DFT results

Hf2Si2O5N2 in the amorphous state, reaction Si-O + H2O → Si-OH + H-O of one molecule with one Si-O bond, at one 1.62 Å bond picked for a low transition state and for a low product, with the attacked Si bonded to 3 O and 1 N, and the leaving O to 2 Si at an angle of 132° to the bond
functional: PBE0-D3(BJ) on r²SCAN+rVV10 geometries
remark: not checked against measurements; a learned potential made the glass; other bonds change too; the search is unsure in glasses with a metal; includes a lasting rearrangement of the glass
relative energy ΔE of the reactant complex (free gas + empty glass = 0): -1.51 eV

Si30B8O72 glass (a borosilicate with cation ratio B:Si = 4:15), reaction B-O + H2O → B-OH + H-O of one molecule with one B-O bond, at one 1.37 Å bond picked for a low transition state, with the attacked B bonded to 3 O, and the leaving O to 1 B and 1 Si at an angle of 124° to the bond
functional: r²SCAN+rVV10
remark: not checked against measurements; the glass is a bond-switching model
relative energy ΔE of the reactant complex (free gas + empty glass = 0): -0.58 eV

amorphous SiCN:H with a hydrogen content of 39 at.% (simulation cell Si36N22C28H54), reaction Si-N + HCl → Si-Cl + H-N of one molecule with one Si-N bond, at one 1.77 Å bond picked as typical, with the attacked Si bonded to 1 N and 3 C, and the leaving N to 3 Si at angles of 113° and 119° to the bond
functional: r²SCAN+rVV10
remark: not checked against measurements; the glass is a bond-switching model
relative energy ΔE of the reactant complex (free gas + empty glass = 0): -0.40 eV

borophosphosilicate glass (Si28B6P4O75, B:P:Si = 3:2:14), reaction B-O + HF → B-F + H-O of one molecule with one B-O bond, at one 1.36 Å bond picked as typical, with the attacked B bonded to 3 O, and the leaving O to 1 B and 1 Si at an angle of 127° to the bond
functional: PBE0-D3(BJ) on r²SCAN+rVV10 geometries
remark: not checked against measurements; the glass is a bond-switching model
relative energy ΔE of the reactant complex (free gas + empty glass = 0): -0.62 eV

Si4O5N2 in the amorphous state, reaction Si-N + H2O → Si-OH + H-N of one molecule with one Si-N bond, at one 1.76 Å bond picked as typical, with the attacked Si bonded to 3 O and 1 N, and the leaving N to 3 Si at angles of 111° and 119° to the bond
functional: rev-vdW-DF2 on r²SCAN+rVV10 geometries
remark: not checked against measurements; a learned potential made the glass
relative energy ΔE of the reactant complex (free gas + empty glass = 0): -0.25 eV

PSG with a 1:8 P:Si atomic ratio (modeled as Si32P4O74), reaction P=O + HF → P(F)-OH of one molecule with one P=O bond, at one 1.45 Å bond picked for a low transition state, with the attacked P bonded to 4 O, and the double bond's O to 1 P
functional: r²SCAN+rVV10
remark: not checked against measurements; the glass is a bond-switching model
relative energy ΔE of the reactant complex (free gas + empty glass = 0): -0.67 eV

glassy SiO_x at x = 1.75 (Si40O70 structural model), reaction Si-Si + HF → Si-F + H-Si of one molecule with one Si-Si bond, at one 2.38 Å bond picked as typical, with the attacked Si bonded to 3 O and 1 Si, and the leaving Si to 3 O and 1 Si at angles of 109°, 110° and 117° to the bond
functional: PBE0-D3(BJ) on r²SCAN+rVV10 geometries
remark: not checked against measurements; the glass is a bond-switching model
relative energy ΔE of the reactant complex (free gas + empty glass = 0): -0.30 eV

OSG (SiCOH) with a Si-CH2-Si to Si-O-Si ratio of 1:3 (Si32C16O48H32 cell), reaction Si-C + HCl → Si-Cl + H-C of one molecule with one Si-C bond, at one 1.86 Å bond picked as typical, with the attacked Si bonded to 2 O and 2 C, and the leaving C to 2 H and 2 Si at angles of 107°, 110° and 115° to the bond
functional: rev-vdW-DF2 on r²SCAN+rVV10 geometries
remark: not checked against measurements; the glass is a bond-switching model
relative energy ΔE of the reactant complex (free gas + empty glass = 0): 0.11 eV